Calculated properties

gas-phase dissociative electron attachment e⁻ + GeEtCl3 → GeCl3⁻ + C2H5
functional: B2GP-PLYP-D3(BJ)//ωB97X-D3(BJ)
remark: not checked against measurements
thermochemical threshold energy at 0 K: -0.55 eV